Formula & Space group & Case & Functional & Remark & Calculated energy band gap [eV] & experiment \\
\hline
HgZnSeTe & P3m1 & - & LDA & - & 0.00 & - \\
Mg₃Y₂In₃ & P-6m2 & - & LDA & - & 0.00 & - \\
Cs₄SnS₄ & P-43m & (001) in-plane biaxial strain of +1.2% & HSE06@PBE & - & 3.43 & - \\
BaHfTi2O7 & Imma & at 8 GPa & GGA-PBEsol & - & 2.62 & - \\
BeSO₄ & F-43m & - & GGA-PBE & - & 6.09 & - \\
Ga₄TeSe₃ & P3m1 & uniaxially strained by +2.25% along [11-20] & GLLB-SC & - & 0.55 & - \\
SiIn & I-4m2 & - & PBE+D3(BJ) & - & 0.00 & - \\
Cr₃GaP & P-42₁m & - & r2SCAN+rVV10 & - & 0.00 & - \\
TiSiC₂ & P3m1 & - & HSE & - & 1.67 & - \\
Zr₃Ag₃Au₂ & Pmm2 & - & AM05 & - & 0.00 & - \\
GeTiO₄ & P-3m1 & - & GGA-PBEsol & - & 3.11 & - \\
YbGeAsCl & R3m & - & rev-vdW-DF2 & 4f levels left out & 1.06 & - \\
Hf₂VMoN₄ & P4mm & - & GGA-PBE & not the ground state & 0.00 & - \\
YInAlN₃ & P3m1 & - & PBE0 & - & 3.39 & - \\
WMo₃Se₅Te₃ & P3m1 & under 4 GPa pressure & LDA & - & 0.22 & - \\
Al4AsSb3 & Cm & +1.5% biaxial strain in the (010) plane, other dimensions held & PBE0 & - & 1.97 & - \\
Au₂ZnSnTe₄ & I-42m & - & GGA-PBEsol & - & 0.00 & - \\
Sr₂TiSnO₆ & P4/mmm & - & GGA-PBEsol & - & 1.93 & - \\
InGaAl₂N₄ & Pm & (010) in-plane biaxial strain of +2.25% & GGA-PBEsol & - & 1.29 & - \\
Li₂NaSb & Fm-3m & using the Li₂NaBi cell parameters & GGA-PBEsol & - & 0.65 & - \\
SrCo₂O₃ & Cmmm & non-spin-polarized & PW91+U & - & 0.00 & - \\
Pb4SSe2Te & Pmm2 & at 4.5 GPa & TPSS & - & 0.00 & - \\
Pb4SnS3Te2 & I4mm & - & LDA & doubtful: the gap is so narrow that the bands may be crossed or inverted & 0.04 & - \\
cubic In₂O₃ & - & - & r²SCAN & - & 1.43 & band gap = 2.8 eV (cubic, direct) \\